DFT results

crystal; system; functional; remark; thermochemical reaction threshold ΔE(0 K) [eV]
gas-phase dissociative ionization e⁻ + SnCl4(thf) → SnCl4⁺ + THF + 2 e⁻; thf: tetrahydrofuran; r2SCAN-D4//ωB97X-D3(BJ); not checked against measurements; 11.56
electron-impact cracking of InCl₂(NH₂) gas to InCl(NH₂)⁺ + Cl + 2e⁻; -; ωB97M-V//ωB97X-D3(BJ); not checked against measurements; 11.29
gas-phase DEA reaction SiBr₂I + e⁻ → SiBrI⁻ + Br; -; B2GP-PLYP-D3(BJ)//ωB97X-D3(BJ); not checked against measurements; 0.67
gas-phase ion-pair formation e⁻ + EtOH → C2H5⁺ + OH⁻ + e⁻; parent molecule: ethanol; PBE0-D3(BJ)//ωB97X-D3(BJ); not checked against measurements; 10.43
gas-phase ion-pair formation e⁻ + HfCl3(OMe) → HfCl2(OMe)⁺ + Cl⁻ + e⁻; -; PBE0-D3(BJ)//ωB97X-D3(BJ); not checked against measurements; 8.83
dissociative electron attachment to gas-phase AlCl₃(CO) yielding Cl⁻ and AlCl₂(CO); -; r2SCAN-D4//ωB97X-D3(BJ); not checked against measurements; 1.24
gas-phase dissociative ionization e⁻ + ZnMe(StBu) → Zn(StBu) + CH3⁺ + 2 e⁻; -; ωB97M-V//ωB97X-D3(BJ); not checked against measurements; 12.88
the gas-phase dissociative electron attachment e⁻ + SnFCl2 → SnCl2⁻ + F; -; CCSD(T)//ωB97X-D3(BJ); not checked against measurements; 1.28
gas-phase ion-pair formation e⁻ + SiF3(OSiMe3) → SiF3⁻ + OSiMe3⁺ (rearranged) + e⁻; -; B2GP-PLYP-D3(BJ)//ωB97X-D3(BJ); not checked against measurements; 9.90
gas-phase dissociative electron attachment e⁻ + SiI(OMe) → SiI + OCH3⁻; -; CCSD(T)//ωB97X-D3(BJ); not checked against measurements; 3.13
gas-phase negative ion production via e⁻ + CHF=CH → C₂HF + H⁻; parent molecule: 2-fluorovinyl radical; B2GP-PLYP-D3(BJ)//ωB97X-D3(BJ); not checked against measurements; 1.47
gas-phase dissociative attachment (e + GeH₂(NH₃) → NH₃ + GeH₂⁻); -; CCSD(T)//ωB97X-D3(BJ); not checked against measurements; -0.19
gas-phase dissociative electron attachment e⁻ + EtCpH → C7H9 (SMILES C[CH]C1=CC=CC1) + H⁻; parent molecule: 1-ethylcyclopentadiene; CCSD(T)//ωB97X-D3(BJ); not checked against measurements; 2.67
gas-phase dissociative ionization e⁻ + SnMeBr2 → SnMeBr + Br⁺ + 2 e⁻; -; PBE0-D3(BJ)//ωB97X-D3(BJ); not checked against measurements; 13.86
the gas-phase dissociative ionization e⁻ + InCl2(dmp) → InCl(dmp)⁺ + Cl + 2 e⁻; dmp: 3-dimethylaminopropyl; B2GP-PLYP-D3(BJ)//ωB97X-D3(BJ); not checked against measurements; 10.00
gas-phase dissociative ionization e⁻ + ZrF4(py) → ZrF4⁺ + pyridine + 2 e⁻; py: pyridine; ωB97M-V//ωB97X-D3(BJ); not checked against measurements; 14.87
electron-impact cracking of HfF(NH₂) gas to Hf(NH₂)⁺ + F + 2e⁻; -; CCSD(T)//ωB97X-D3(BJ); "not checked against measurements; the spin-orbit correction may lower a closed shell slightly too much"; 13.24
the gas-phase ion-pair formation e⁻ + TeO3 → TeO2⁺ + O⁻ + e⁻; -; CCSD(T)//ωB97X-D3(BJ); "not checked against measurements; spin-contaminated"; 11.43
the gas-phase dissociative ionization e⁻ + GaCl(NMe2)2 → GaCl(NMe2)⁺ + NMe2 + 2 e⁻; -; r2SCAN-D4//ωB97X-D3(BJ); not checked against measurements; 10.15
electron-impact cracking of SiOClBr gas to SiClBr⁺ + O + 2e⁻; -; r2SCAN-D4//ωB97X-D3(BJ); not checked against measurements; 14.77
gas-phase dissociative ionization e⁻ + In(allyl)Me → In(allyl)⁺ + CH3 + 2 e⁻; -; PBE0-D3(BJ)//ωB97X-D3(BJ); not checked against measurements; 7.66
gas-phase ion-pair dissociation e⁻ + ZnCl(NC₄H₈) → Zn(NC₄H₈)⁺ + Cl⁻ + e⁻; ligand: pyrrolidino; r2SCAN-D4//ωB97X-D3(BJ); not checked against measurements; 7.85
gas-phase ion-pair dissociation e⁻ + CHBr → CH⁺ + Br⁻ + e⁻; -; ωB97M-V//ωB97X-D3(BJ); "not checked against measurements; a ground state's spin is unsure"; 10.74
the gas-phase dissociative ionization e⁻ + TiCl3(NHMe) → TiCl3⁺ + NHMe + 2 e⁻; -; ωB97M-V//ωB97X-D3(BJ); not checked against measurements; 12.23
electron-impact polar dissociation of LaH gas to H⁻ + La⁺; -; CCSD(T)//ωB97X-D3(BJ); "not checked against measurements; an atom's spin-orbit lowering may be too small"; 7.57
gas-phase dissociative ionization e⁻ + AlEt → Al + C2H5⁺ + 2 e⁻; -; PBE0-D3(BJ)//ωB97X-D3(BJ); not checked against measurements; 10.80
the gas-phase dissociative electron attachment e⁻ + HfCl2(NH2) → HfCl(NH2) + Cl⁻; -; ωB97M-V//ωB97X-D3(BJ); "not checked against measurements; the spin-orbit correction may lower a closed shell slightly too much"; 1.55
the gas-phase dissociative ionization e⁻ + Zr(SH)3 → Zr(SH)2⁺ + SH + 2 e⁻; -; ωB97M-V//ωB97X-D3(BJ); not checked against measurements; 10.78
the gas-phase dissociative ionization e⁻ + TeMe(CF3) → TeMe⁺ + CF3 + 2 e⁻; -; PBE0-D3(BJ)//ωB97X-D3(BJ); not checked against measurements; 10.47
electron-induced loss of a singly charged chlorine cation from gas-phase IrCl(CO)₂ leaving neutral Ir(CO)₂ and 2 free electrons; -; r2SCAN-D4//ωB97X-D3(BJ); not checked against measurements; 17.21
gas-phase ion-pair dissociation e⁻ + CoCl₂(NH₂) → CoCl(NH₂)⁺ + Cl⁻ + e⁻; -; ωB97M-V//ωB97X-D3(BJ); "not checked against measurements; a ground state's spin is unsure"; 7.81
gas-phase dissociative electron attachment e⁻ + TeMe(vinyl) → Te(vinyl) + CH3⁻; -; B2GP-PLYP-D3(BJ)//ωB97X-D3(BJ); not checked against measurements; 2.23